Computed values

r2SCAN predicts that tetragonal HfRuZr4 (space group P4/mmm) has a formation energy from the elements of -0.20 eV per atom.